compound & space group & system & method & remark & result \\
\hline
AlB2-type HfB2 & P6/mmm & -1.6% uniaxial strain along [0001] & MACE-MPA-0 (machine-learned potential) & - & energy relative to the unstrained cell 3.126 meV/atom; uniaxial stress, positive in tension -6.433 GPa \\
SnSi3O8 & C2 & (001) in-plane biaxial strain of +1% & DFT-PBE & - & energy relative to the unstrained cell -0.015 meV/atom; mean in-plane stress, positive in tension 0.331 GPa \\
Hf2Sn2S7Se & Cm & +1% biaxial strain in the (001) plane & DFT-PBEsol & - & energy relative to the unstrained cell 1.239 meV/atom; mean in-plane stress, positive in tension 0.924 GPa \\
W3Ge2Si4 & I4/mmm & (001) in-plane biaxial strain of +2.25% & PET-OMAD-S (machine-learned potential) & - & energy relative to the unstrained cell 18.82 meV/atom; mean in-plane stress, positive in tension 9.314 GPa \\
GeSi5 & Imm2 & +3.6% [100]/[001] shear strain & PET-MAD-S 1.6 (machine-learned potential) & - & energy relative to the unstrained cell 5.927 meV/atom; shear stress 2.475 GPa \\
PbCs4Cl6 & R-3c & (11-20) in-plane biaxial strain of -2.4% & PET-OMAD-S (machine-learned potential) & - & energy relative to the unstrained cell 3.566 meV/atom; mean in-plane stress, positive in tension -0.670 GPa \\
orthorhombic platinum silicide & Pnma & (001) in-plane biaxial strain of +1.2% & MACE-MPA-0 (machine-learned potential) & - & energy relative to the unstrained cell 3.211 meV/atom; mean in-plane stress, positive in tension 2.741 GPa \\
MoW2Si6 & C222 & uniaxial [001] strain of -1.5% & DFT-HSE06 & doubtful: it includes the strain energy of another functional's geometry & energy relative to the unstrained cell 0.575 meV/atom \\